SOGGA predicts that AuPtBaAs2 (No. 129) has a density of states within about 0.4 eV of the Fermi level of 0.322 states/eV per atom.

r2SCAN meta-GGA gives Cu4Ge (No. 87) a density of states within about 0.4 eV of the Fermi level of 0.252 states/eV per atom.

r2SCAN meta-GGA gives substitutional Sn on the Nb site in NbVO4 (No. 119) (20% Sn substitution) a density of states within about 0.4 eV of the Fermi level of 0.321 states/eV per atom, a spin polarisation near the Fermi level of 98.10 %, a net spin moment of the cell of 9 μB and a largest spin moment on one atom of 1.624 μB.

rVV10 gives substitutional Ta on the Nb site (site 1 of 3) in Nb2SSe3 (No. 187) (1 out of 12) a density of states within about 0.4 eV of the Fermi level of 0.749 states/eV per atom.

r2SCAN+rVV10 predicts that substitutional Cu on the Co site in Heusler AlCo2Ta (1 out of 16) has a density of states within about 0.4 eV of the Fermi level of 0.279 states/eV per atom, a spin polarisation near the Fermi level of 36.77 %, a net spin moment of the cell of 15.5 μB and a largest spin moment on one atom of 1.227 μB.

DFT-LDA gives a neutral Ru vacancy defect in Al4Co2CuRu (No. 139) (32-atom simulation cell) a density of states within about 0.4 eV of the Fermi level of 0.432 states/eV per atom.

DFT-LDA predicts that neutral Zr on the Zn site in GaZnZr4 (No. 124) (24-atom simulation cell) (remark: doubtful: the average over energy may be far from the value at the Fermi level itself, and can even change the other way) has a density of states within about 0.4 eV of the Fermi level of 1.083 states/eV per atom.

r2SCAN meta-GGA predicts that In substituting for Al in MoCuAl4 (I4/mmm) (1 in 16) has a density of states within about 0.4 eV of the Fermi level of 0.166 states/eV per atom.

SG4 predicts that Ni2HfSi2 (No. 129) has a density of states within about 0.4 eV of the Fermi level of 0.456 states/eV per atom.

DFT (PBEsol) gives a neutral Pt vacancy defect in PtRu6 (No. 12) (35-atom simulation cell) a density of states within about 0.4 eV of the Fermi level of 1.063 states/eV per atom.

DFT (PBEsol) gives C substituting for Al in CuAl2O4 (I41/amd) (1 in 8) a density of states within about 0.4 eV of the Fermi level of 0.331 states/eV per atom, a spin polarisation near the Fermi level of -67.47 %, a net spin moment of the cell of 3 μB and a largest spin moment on one atom of 0.549 μB.

r2SCAN+SOC gives In2Sc3Te6 (No. 12) a density of states within about 0.4 eV of the Fermi level of 0.253 states/eV per atom.

optB88-vdW predicts that substitutional Se on the Te site in Nb5Te (No. 12) (1 out of 4) has a density of states within about 0.4 eV of the Fermi level of 0.819 states/eV per atom.

r2SCAN+D3(BJ)-ATM gives a neutral Cu-on-Al antisite in ScCu9Al2 (C2/m) (36-atom cell) a density of states within about 0.4 eV of the Fermi level of 0.446 states/eV per atom.

optB86b-vdW predicts that substitutional Pt on the Ir site in Ga2Ir2LaSr (No. 164) (1 out of 8) has a density of states within about 0.4 eV of the Fermi level of 0.590 states/eV per atom.

DFT (PBEsol) gives a neutral Co-on-Ni antisite in Ti2CoNiSi2 (Pmc21) (24-atom cell) (remark: doubtful: the average over energy may be far from the value at the Fermi level itself, and can even change the other way) a density of states within about 0.4 eV of the Fermi level of 0.744 states/eV per atom.